Simulation summary

- trigonal CsNa5Bi2 in P3m1, neutral Na-on-Bi antisite defect (Na_Bi) (11-fold site), 32-atom cell: revPBE0 total spin magnetic moment of the cell 0.000 Bohr magnetons, maximum atom-resolved spin moment 0.001 Bohr magnetons
- cubic CaAgCu4 in F-43m, neutral Cu vacancy (V_Cu), 24-atom cell, from the pure elements: HSE06 hybrid DFT (remark: doubtful: it includes the strain energy of another functional's geometry) E_form 0.73 eV
- monoclinic Mg5Rh6Cu in C2/m, Pd substituting for Rh (Pd_Rh) (next to 2 Cu, 6 Mg and 6 Rh), 1 in 12: HSE03 density of electronic states g(E) within roughly 0.4 eV on either side of the Fermi level 0.494 states/eV per atom
- trigonal TiPdGe in P31m: optB88-vdW density of electronic states g(E) within roughly 0.4 eV on either side of the Fermi level 0.664 states/eV per atom
- orthorhombic In4Ga4Al4P11N in Fmm2: PET-OMat-S (machine-learned potential) bulk modulus K 75 GPa
- ScRh3 in Pm-3m, (111) surface, 6.7 Å film: optB88-vdW E_vac − E_F 4.70 eV
- cubic NaRhF6(001) surface in Fm-3m, 12.5 Å film: r2SCAN meta-GGA (remark: doubtful: the run may have ended in a false, metastable or unconverged electronic or spin state) E_vac − E_F 7.95 eV
- monoclinic Sc3Au2Ga4(001) surface in C2/m, 14.6 Å film: rev-vdW-DF2 (remark: doubtful: it includes the strain energy of another functional's geometry) γ_surf 1.21 J m-2
- tetragonal SrRhZn(100) surface in P4/nmm, 6.7 Å film: PET-OMAD-S (machine-learned potential) γ_surf 0.90 J m-2
- monoclinic PdPtNi2Si4 in Pm: r2SCAN meta-GGA aggregate shear-wave velocity V_S 3.153 km/s, Debye temperature (elastic) 441.1 K
- TiRh5Ga4 in P4/mmm, (110) surface, 8.3 Å film: r2SCAN meta-GGA γ_surf 1.58 J m-2
- trigonal Si5C3 in P3m1: Tersoff (force field) average volume per atom 12.1 Å3/atom